DFT results

HSE06 hybrid DFT gives Mn2PdAuSb2 [P-4m2] a magnetic moment per atom of 1.53 Bohr magnetons per atom.

r2SCAN meta-GGA gives a sheet of NpSO₅ (biaxial strain ε∥ = +3.6%) a magnetic moment per atom of 0.14 Bohr magnetons per atom.

DFT (PBEsol) gives tetragonal Hf₅Mn₄Cu [P4/mmm, No. 123] (-1.2% strain applied along the [110] axis) a magnetic moment per atom of 0.19 Bohr magnetons per atom.

r2SCAN meta-GGA gives monoclinic Cr₅NiTe₈ [P2/m, No. 10] a magnetic moment per atom of 1.27 Bohr magnetons per atom.

DFT-LDA gives Mn2IrNi3Ga2 [P-4m2] a magnetic moment per atom of 0.92 Bohr magnetons per atom.

DFT (PBEsol) predicts that Ni2CoAl4 [P4/mmm] has a magnetic moment per atom of 0.08 Bohr magnetons per atom.

rev-vdW-DF2 gives monoclinic PtV₂Se₆ [C2/m, No. 12] (antiferromagnetic order between adjacent (010) planes) a magnetic moment per atom of 0.00 Bohr magnetons per atom.

MS-PBEl gives tetragonal Mn₄Fe₄Co [I4/mmm, No. 139] a magnetic moment per atom of 1.70 Bohr magnetons per atom.